Calculated properties

## Mg3O(CN2)2 [P-3m1]
HSE06 results
calculated least direct gap: 4.98 eV

## cubic perovskite MgKBr3
r²SCAN results
calculated least direct gap: 4.10 eV